When Ta$_{3}$C [Cmcm, no. 63] is calculated with mBEEF, the reflectance at 589 nm is 56.25 %, the refractive index at 589 nm is 3.731, the extinction coefficient at 589 nm is 3.424, the refractive index at 193 nm is 2.202 and the extinction coefficient at 193 nm is 2.772.

We ran DFT (r2SCAN) on Ba2InP2 [Cmc21] (+1.5% biaxial strain in the (001) plane) and found that its volume is 32.9 Å³/atom.

We ran DFT (r2SCAN) on 1T-germanium disulfide (remark: doubtful: it includes the strain energy of another functional's geometry) and found that its formation energy is -0.27 eV/atom. Measurements on GeS2 (phase not stated) find a formation enthalpy of -125.4 kJ/mol (298 K).

When Zr$_{3}$TaGe$_{2}$ [P-3m1, no. 164] is calculated with PET-OMat-S (machine-learned potential), the shear modulus (Hill average) is 38.04 GPa, the Young's modulus (Hill average) is 103.7 GPa, the elastic constant C11 is 182.3 GPa, the elastic constant C12 is 118.9 GPa, the elastic constant C13 is 77.65 GPa and the elastic constant C33 is 222.5 GPa.

We ran DFT (r2SCAN) on Ti$_{3}$Co$_{4}$Al [P4/mmm, no. 123] and found that its magnetic moment is 0.37 μB/atom.

When Co$_{2}$Cu [P-3m1, no. 164] is calculated with MACE-MPA-0 (machine-learned potential), the shear modulus (Hill average) is 87.34 GPa, the Young's modulus (Hill average) is 224.9 GPa, the elastic constant C11 is 323.9 GPa, the elastic constant C12 is 129.2 GPa, the elastic constant C13 is 86.01 GPa and the elastic constant C33 is 338.5 GPa.

When LaY3Ge2Mo2O16 [C2] (+1.5% biaxial strain in the (010) plane) is calculated with DFT (r2SCAN) (remark: doubtful), the electron effective mass is 2.59 m_e.

When CrFe$_{3}$PtNi [Pm, no. 6] is calculated with DFT-PBEsol (remark: doubtful), the magnetic moment is 0.88 μB/atom.